Calculated properties

CsRu2As2 (space group #139), structure optimized with r2SCAN by PBEsol + Boltzmann transport with a constant mean free path (remark: the same calculation in r2SCAN missed its lab check; so anisotropic that a polycrystal's value can lie far from the mean) -> ordinary weak-field Hall coefficient at 295 K (negative if electron-like) (field along a) 3.63 ×10⁻¹⁰ m³/C, ordinary weak-field Hall coefficient at 295 K (negative if electron-like) (field along c) 4.59 ×10⁻¹⁰ m³/C, ordinary weak-field Hall coefficient at 295 K (negative if electron-like) (averaged over directions) 3.95 ×10⁻¹⁰ m³/C
the gas-phase dissociative ionization e⁻ + Al(NEt2) → Al + NEt2⁺ (rearranged) + 2 e⁻ by r2SCAN-D4//ωB97X-D3(BJ) (remark: not checked against measurements) -> thermochemical threshold energy at 0 K 8.74 eV
interstitial C inside the layer in free-standing monolayer 2H-MoTe2 by HSE06 hybrid DFT (remark: not checked against measurements) -> formation energy when neutral (from graphite) 2.77 eV
amorphous InGaZnO_x (In/Ga/Zn molar ratio 3/1/1), Ga atom (with a share of the trapped electrons; neighbours O at 1.91, 1.93, 2.06 and 2.23 Å; nearest metal In at 2.68 Å; 1.56 Å from the defect) at an O vacancy (charge 0; the missing O was bonded to 1 In and 2 Ga; nearest metals Ga at 1.6 Å, In at 1.7 Å, Ga at 2.4 Å, Zn at 2.6 Å and In at 3.4 Å) by r2SCAN meta-GGA (remark: a learned potential made the glass) -> gain of s electrons in the atom's sphere (relative to the same atom without the defect) 0.08
clean AlN(11-20), reaction Si (adatom) + Al (top layer) → Si (top layer) + Al (adatom) (an adatom's exchange into the top layer), 1.07 nm² cell by transition-state theory on RPBE//r2SCAN+rVV10 (remark: not checked against measurements; its electronic state is in doubt) -> log10 of the rate constant of crossing the barrier in s⁻¹ (1100 °C) 7.5, log10 of the rate constant of crossing the barrier in s⁻¹ (1350 °C) 8.4, log10 of the rate constant of crossing the barrier in s⁻¹ (1600 °C) 9.1
Cl⁺ fragment ion production via e⁻ + NbCl3 → NbCl2 + Cl⁺ + 2e⁻ in the gas phase by CCSD(T)//ωB97X-D3(BJ) (remark: not checked against measurements) -> thermochemical threshold energy at 0 K 17.15 eV
native oxide of Co metal (wurtzite CoO(0001) model, 5.7 bridging OH groups per nm²), reaction H2 → H* + H*, A = 1.40 nm² per cell by rev-vdW-DF2//r2SCAN+rVV10 (remark: not checked against measurements; this method nearly closes the oxide's gap) -> reaction energy (from the separated reactants to the adsorbed products) -0.23 eV
amorphous InGaZnO4 (cooled at 3 K/ps), Ga atom (bonded to 4 O; 3.55 Å from the defect) at interstitial H (charge +1; as a hydroxyl; nearest metals Zn at 2.4 Å, In at 2.6 Å, In at 2.7 Å, Zn at 2.9 Å and Zn at 3.0 Å) by r2SCAN meta-GGA (remark: such values missed their lab check; a learned potential made the glass) -> quadrupole coupling C_Q of ⁷¹Ga -17.1 MHz, field-gradient asymmetry η 0.43
isolated Y⁰–Ba⁰ atom pair, lowest electronic state found, head-on collision, vs. center-of-mass energy by scalar-relativistic PBE0 (remark: not checked against measurements) -> distance of closest approach (at 1000 eV) 0.706 Å, distance of closest approach (at 3000 eV) 0.503 Å
reaction H2O2 + Si(SiH3)(OSiH3)3 → H2O + Si(OSiH3)4 in aqueous solution, 1 M undissociated species in pure water, implicit solvent only by r2SCAN-D4/SMD//B3LYP-D4 (remark: checked against only a few measurements) -> Gibbs energy of reaction at 25 °C -536.3 kJ/mol
gaseous ZnCl(iPr-amd), name: chloro(N,N'-diisopropylacetamidinato)zinc by ωB97M-V//ωB97X-D3(BJ) -> N 2p share of the orbital emptied by vertical ionization 86 %, C 2p share of the orbital emptied by vertical ionization 8 %, root-mean-square radius of the orbital emptied by vertical ionization 1.9 Å
gaseous IrCp(C2H4), name: (cyclopentadienyl)(ethylene)iridium by ωB97M-V//ωB97X-D3(BJ) -> C 2p share of the orbital emptied by vertical ionization 56 %, Ir 5d share of the orbital emptied by vertical ionization 39 %, root-mean-square radius of the orbital emptied by vertical ionization 1.9 Å
gaseous Ta(NtBu)(NEt2)3⁺, doublet, cation of: (tert-butylimido)tris(diethylamido)tantalum (TBTDET) by ωB97X-D3(BJ) -> lowest Hirshfeld spin population on one diethylamido ligand 0.00, highest Hirshfeld spin population on one diethylamido ligand 0.86
2×1-reconstructed Si0.5Ge0.5(100) surface, one H per dimer atom, etch step (*Ge)2(*GeH)SiH + HCl(g) → (*Ge)2SiHCl + *GeH2 (HCl breaking the Si-Ge dimer bond), Si site, starting bonds (Å): H 1.49, Ge 2.38, Ge 2.39, Ge 2.44, cell 1.22 nm² by transition-state theory on RPBE//r2SCAN+rVV10 (remark: r2SCAN+rVV10 missed its lab check on barriers; one random arrangement of the alloy) -> log10 of the rate of crossing the barrier in s⁻¹ (from the gas at 1 Torr, per free site, 25 °C) -22.9, log10 of the rate of crossing the barrier in s⁻¹ (from the gas at 1 Torr, per free site, 250 °C) -11.7, log10 of the rate of crossing the barrier in s⁻¹ (from the gas at 1 Torr, per free site, 600 °C) -5.6
Si(CH3)3* → Si(CH3)2* + CH3* on Cu(111) by rev-vdW-DF2 (remark: this method missed its lab check; only an estimate, as no saddle converged) -> activation barrier from the adsorbed reactant 1.09 eV
one iridium atom on an unsupported 1T-phase PtS2 monolayer with one sulfur vacancy on the upper side by rev-vdW-DF2 on r2SCAN+rVV10 geometries (remark: not checked against measurements; from below, a trap on the path costs more to leave) -> barrier to pass through the sheet from where it lands (from above) 2.05 eV, barrier to pass through the sheet from where it lands (from below) 0.72 eV